Computed values

- gaseous W(CO)4(NH3), name: amminetetracarbonyltungsten: B2GP-PLYP-D3(BJ)//ωB97X-D3(BJ) (remark: not checked against measurements) IE_v 7.65 eV, ionization energy (adiabatic) 7.52 eV, vertical electron affinity 0.98 eV, EA_adiab 1.23 eV, anion VDE 1.51 eV
- gaseous Zn(Me-amd), name: (N,N'-dimethylacetamidinato)zinc: ωB97M-V//ωB97X-D3(BJ) Zn 4s component of the MO emptied upon vertical ionization 61 %, N 2p component of the MO emptied upon vertical ionization 17 %, N 2s component of the MO emptied upon vertical ionization 5 %, ionized-orbital character not attributable to occupied free-atom shells (vertical ionization) 14 %, r_rms (ionized orbital, vertical ionization) 1.9 Å
- an adlayer of CO on Mo(321), 1.11 nm² cell: optB88-vdW//rev-vdW-DF2 (remark: the surface itself rearranges; at best metastable in rev-vdW-DF2; a forced packing, past saturation; lies above a mixture of thinner and denser layers in rev-vdW-DF2) mean energy of adsorption per adsorbed species at 18.9 nm⁻² (more negative = stronger binding, zero = unbound) -1.07 eV
- CH3CHCH2_ads → CH3CHCH_ads + H_ads on silicon-terminated TiSi2(111) with the C54 structure: r²SCAN+rVV10//rev-vdW-DF2 (remark: the same calculation in rev-vdW-DF2 missed its lab check) energy barrier for the surface reaction from the adsorbed initial state 0.78 eV, transition-state energy referenced to the vapor-phase reactant -0.07 eV
- calcium- and titanium-codoped wurtzite GaN, with 25% and 25% of cation sites occupied, respectively, 0 GPa, Ga24Ca12Ti12N48 quasirandom supercell, single configuration: DFT-LDA (remark: not checked against measurements) thickness coupling coefficient kt² 9.9 %
- HCN adsorbed on Ni(111): rev-vdW-DF2 nearest surface Ni distance from adsorbate C 1.99 Å, nearest surface Ni distance from adsorbate N 1.87 Å, adsorbate C–H bond length 1.10 Å, adsorbate C–N bond length 1.32 Å
- amorphous indium gallium zinc oxide with an atomic ratio of In:Ga:Zn = 1:3:6, O atom (bonded to 4 Zn at 1.91 to 1.99 Å), melt-quench model no. 1, without defects: r²SCAN with semicore states (remark: such values missed their lab check; a learned potential made the glass) C_Q (e²qQ/h) of ¹⁷O 2.74 MHz
- beryllium–bromine neutral-atom pair in isolation, lowest-lying state found, central collision (b = 0), energy in the centre-of-mass frame: scalar-relativistic CCSD(T) (remark: not checked against measurements) r_min(E = 1 eV) 1.453 Å, r_min(E = 3 eV) 1.384 Å, r_min(E = 10 eV) 1.233 Å, r_min(E = 30 eV) 1.023 Å, r_min(E = 100 eV) 0.739 Å, r_min(E = 300 eV) 0.520 Å
- InGaZnO4 in the amorphous phase, O atom (bonded to 2 In, 1 Ga and 1 Zn; to 1 In, 1 Ga and 1 Zn without the defect; 3.54 Å from the defect) at interstitial H (charge -1; as a hydroxyl; nearest metals Ga at 2.4 Å, In at 2.5 Å, In at 2.7 Å, In at 2.9 Å and In at 3.1 Å): r²SCAN (remark: not checked against measurements; a learned potential made the glass; metals trap two of the electrons, and in HSE06 such forms are almost never as stable as charge +1; includes a lasting rearrangement of the glass; without the cell's charged background, about 0.2 eV higher per unit of positive charge; with the core hole its sign may differ) O 1s binding energy shift without final-state effects, relative to the O average in the defect-free film 0.04 eV, ΔEB(O 1s, initial state) with respect to the same site in the defect-free cell 0.52 eV
- dissociative electron ionisation of isolated Te(NCO)2 (products: Te(NCO), NCO⁺, 2 e⁻): CCSD(T)//ωB97X-D3(BJ) (remark: not checked against measurements) reaction threshold energy from thermochemistry at 0 K 14.21 eV
- OH-terminated a-Al2O3 (rearranged) after substitution of F for 3.6 OH per nm², reaction OH(surface) + HF(g) → F(surface) + H2O(g), periodic surface cell, 1.11 nm² in area: HSE06//r²SCAN+rVV10 (remark: not checked against measurements; a rebuilt layer, which a real surface needn't reach; one patch of a glass that a learned potential made) average ΔE of reaction over the coverage range from zero to the present coverage -0.55 eV, average reaction energy from 1.8 per nm² to this coverage -0.58 eV
- Ni(CH2CHCH2)2* + H* → Ni(CH2CHCH2)* + CH3CHCH2* step on the (110) surface of NiAl with mixed Al/Ni termination: harmonic transition-state theory on r²SCAN+rVV10//rev-vdW-DF2 (remark: the same calculation in rev-vdW-DF2 missed its lab check on barriers) log10 k_fwd (s⁻¹ per site, unit coverages) at 200 °C 5.8, log10 k_fwd (s⁻¹ per site, unit coverages) at 300 °C 7.3, log10 k_fwd (s⁻¹ per site, unit coverages) at 400 °C 8.4, log10 of the reverse rate coefficient in s⁻¹ per surface site at 300 °C, for unit coverages of the reacting species 2.1
- Gd-substituted wurtzite AlN (33.3% cation-site substitution), (0001) thin film, in-plane biaxial strain +3%, one Al32Gd16N48 quasirandom supercell, homogeneous ferroelectric switching along the path through the planar h-BN-like configuration: DFT-LDA (remark: the same calculation in r2SCAN+rVV10 missed its lab check; real films switch at far lower fields) intrinsic coercive field from max. dE/dP along the path, forward switching 21.0 MV/cm, homogeneous-switching coercive field from the path's steepest slope, backward 21.4 MV/cm
- beta-silicon nitride, defect pair of Ge replacing Si and C replacing Si (GeSi–CSi), charge -1, C1 symmetry, local vibrational mode: the only one found about its light atoms, mostly of atoms other than the defect's C, in a phonon gap: r²SCAN (remark: the defect has a further local mode, which wasn't calculated) mode kinetic energy fraction on N at 1.43 Å from the defect's C 0.31, mode kinetic energy fraction on N at 1.46 Å from the defect's C 0.12, squared amplitude of the normalized mass-weighted eigenvector on a N atom close to the defect 0.08, mode kinetic energy fraction on the larger contributor of 2 nearby Si atoms 0.07, fractional contribution of a nearby silicon atom to the kinetic energy of the mode (lesser of 2 such contributions) 0.07, mode kinetic energy fraction on N at 1.45 Å from the defect's C 0.04
- pristine TiN(100), bis(tert-butylimido)bis(dimethylamido)molybdenum adsorbed on a full inhibitor layer of bis(dimethylamino)dimethylsilane (bound by SiMe2(NMe2)2 → SiC4H12N* + C2H6N*; 1.1 per nm²), less one molecule per cell,, 1.78 nm² of surface per supercell: r²SCAN+rVV10 nearest-neighbour distance from the molecule's N to surface Ti 1.93 Å, precursor Mo height relative to the top of the undisturbed layer (highest heavy atom) -0.7 Å, net charge of the adsorbed molecule by Bader charge analysis -1.19 e
- aqueous conversion of [Hg(C3H4N2)(H2O)5]²⁺ (distorted octahedral, singlet, ligand bound by 1 ring N, protonated at ring N) to [Hg(C3H4N2)(H2O)]²⁺ (linear, singlet, ligand bound by 1 ring N, protonated at ring N), balanced by liquid water; ligand, in any protonation state: imidazole: LC-ωPBE-D3(BJ)/SMD//B3LYP-D4 with no outer waters (remark: not checked against measurements) standard Gibbs free energy change at 25 °C -6.1 kJ mol⁻¹